Calculated properties

When trigonal NbMoN2 (11-20) [P3m1] (4.4 Å thick film) is calculated with GGA-PBE, the density of states within about 0.2 eV of the Fermi energy is 0.637 states/eV per atom.